Simulation summary

TASK predicts that V_O + H near the interface of a-HfO2 on a-In2O3 (6.5 Å into the amorphous In2O3 from interface 1) (remark: one site in one model; the glass itself may hold the carrier; the passivant doesn't stay bonded at the defect; a nearby site is lower; a lower state of another sort isn't counted; its depth differs with its charge; the same calculation in HSE06 missed its lab check) has a transition level above valence band of amorphous In2O3 (+3/+1) of 1.87 eV.